According to binary-encounter-Bethe (BEB) theory on Hartree-Fock orbitals with an ωB97M-V threshold, gaseous B(OH2) (name: aquaboron) (remark: not checked against measurements) has a total electron impact ionisation cross-section at 50 eV of 5.32 Å², a total electron impact ionisation cross-section at 70 eV of 5.37 Å², a total electron impact ionisation cross-section at 100 eV of 5.06 Å², a total electron impact ionisation cross-section at 200 eV of 3.90 Å², a total electron impact ionisation cross-section at 500 eV of 2.26 Å² and a total electron impact ionisation cross-section at 1000 eV of 1.37 Å². At the binary-encounter-Bethe (BEB) theory on Hartree-Fock orbitals with an ωB97M-V threshold level, gaseous Fe(OH) (name: hydroxoiron) (remark: not checked against measurements; Hartree-Fock's electronic state may differ from DFT's; a ground state's spin is unsure) shows a total electron impact ionisation cross-section at 50 eV of 5.11 Å², a total electron impact ionisation cross-section at 70 eV of 5.40 Å², a total electron impact ionisation cross-section at 100 eV of 5.38 Å², a total electron impact ionisation cross-section at 200 eV of 4.60 Å², a total electron impact ionisation cross-section at 500 eV of 2.97 Å² and a total electron impact ionisation cross-section at 1000 eV of 1.89 Å². At the binary-encounter-Bethe (BEB) theory on Hartree-Fock orbitals with an ωB97M-V threshold level, gaseous Mo(O2CH) (name: (formato)molybdenum) (remark: not checked against measurements; Hartree-Fock's electronic state may differ from DFT's) shows a total electron impact ionisation cross-section at 50 eV of 8.97 Å², a total electron impact ionisation cross-section at 70 eV of 9.67 Å², a total electron impact ionisation cross-section at 100 eV of 9.65 Å², a total electron impact ionisation cross-section at 200 eV of 8.03 Å², a total electron impact ionisation cross-section at 500 eV of 4.92 Å² and a total electron impact ionisation cross-section at 1000 eV of 3.03 Å². According to binary-encounter-Bethe (BEB) theory on Hartree-Fock orbitals with an ωB97M-V threshold, gaseous Mo(CO)5(PMe3) (name: pentacarbonyl(trimethylphosphine)molybdenum) (remark: not checked against measurements; Hartree-Fock's electronic state may differ from DFT's) has a total electron impact ionisation cross-section at 50 eV of 27.1 Å², a total electron impact ionisation cross-section at 70 eV of 29.5 Å², a total electron impact ionisation cross-section at 100 eV of 29.4 Å², a total electron impact ionisation cross-section at 200 eV of 24.2 Å², a total electron impact ionisation cross-section at 500 eV of 14.7 Å² and a total electron impact ionisation cross-section at 1000 eV of 9.01 Å². At the binary-encounter-Bethe (BEB) theory on Hartree-Fock orbitals with an ωB97M-V threshold level, gaseous BMe2 (name: dimethylboron) (remark: not checked against measurements) shows a total electron impact ionisation cross-section at 50 eV of 7.86 Å², a total electron impact ionisation cross-section at 70 eV of 8.20 Å², a total electron impact ionisation cross-section at 100 eV of 7.86 Å², a total electron impact ionisation cross-section at 200 eV of 6.09 Å², a total electron impact ionisation cross-section at 500 eV of 3.51 Å² and a total electron impact ionisation cross-section at 1000 eV of 2.11 Å². According to binary-encounter-Bethe (BEB) theory on Hartree-Fock orbitals with an ωB97M-V threshold, gaseous Pd(allyl) (name: (allyl)palladium) (remark: not checked against measurements; Hartree-Fock's electronic state may differ from DFT's) has a total electron impact ionisation cross-section at 50 eV of 13.2 Å², a total electron impact ionisation cross-section at 70 eV of 13.9 Å², a total electron impact ionisation cross-section at 100 eV of 13.7 Å², a total electron impact ionisation cross-section at 200 eV of 11.1 Å², a total electron impact ionisation cross-section at 500 eV of 6.65 Å² and a total electron impact ionisation cross-section at 1000 eV of 4.07 Å². At the binary-encounter-Bethe (BEB) theory on Hartree-Fock orbitals with an ωB97M-V threshold level, gaseous ZrCl(OH) (name: chloro(hydroxo)zirconium) (remark: not checked against measurements; its ionization threshold is unsure; Hartree-Fock's electronic state may differ from DFT's; a ground state's spin is unsure) shows a total electron impact ionisation cross-section at 50 eV of 9.64 Å², a total electron impact ionisation cross-section at 70 eV of 9.97 Å², a total electron impact ionisation cross-section at 100 eV of 9.59 Å², a total electron impact ionisation cross-section at 200 eV of 7.54 Å², a total electron impact ionisation cross-section at 500 eV of 4.42 Å² and a total electron impact ionisation cross-section at 1000 eV of 2.68 Å². According to binary-encounter-Bethe (BEB) theory on Hartree-Fock orbitals with an ωB97M-V threshold, gaseous Ta(NtBu)(NEtMe)2 (name: (tert-butylimido)bis(ethylmethylamido)tantalum) (remark: not checked against measurements; Hartree-Fock's electronic state may differ from DFT's) has a total electron impact ionisation cross-section at 50 eV of 35.7 Å², a total electron impact ionisation cross-section at 70 eV of 38.0 Å², a total electron impact ionisation cross-section at 100 eV of 37.0 Å², a total electron impact ionisation cross-section at 200 eV of 29.4 Å², a total electron impact ionisation cross-section at 500 eV of 17.3 Å² and a total electron impact ionisation cross-section at 1000 eV of 10.5 Å².